| crystal | space group | case | method | avg. NN distance rNN [angstrom] | minimum first-shell distance around Te [angstrom] | first-shell Te bond distance (max.) [angstrom] |
|---|---|---|---|---|---|---|
| cubic HgTe | F-43m | -3% (110) biaxial strain, out-of-plane dimension fixed | r²SCAN | 2.792 | 2.792 | 2.793 |